First-principles data

At the PET-OMat-S (machine-learned potential) level, tetragonal Nb4C5 [I4/m, no. 87] shows an E_f of -0.05 eV atom⁻¹. Experiment gives bulk BiOI (P4/nmm) a smallest direct gap of 1.94 eV (298 K, optical absorption). According to HSEsol, a two-dimensional crystal of tetragonal BiOI [P4/nmm, no. 129] (1-layer-thick film) has a theoretical E_g (direct) of 2.673 eV.